Formula  Case  Functional  Remark  Bond length d_Ge–O in the product for the bond formed in the reaction [Å]  Bond length d_Si–H in the product for the bond formed in the reaction [Å]
Si0.5Ge0.5(100)-(2×1), with one H on each dimer atom  etch step (*Ge)(*Si)(*SiH)Ge(OH) + H2O(g) → (*Ge)(*SiH)Ge(OH)2 + *SiH (H2O breaking the Ge-Si back bond), at the Ge that starts bonded to O at 1.81, Si at 2.40, Si at 2.48 and Ge at 2.45 Å, whose 2.40 Å bond breaks, 1.22 nm² cell  r²SCAN+rVV10  one random arrangement of the alloy  1.80  1.48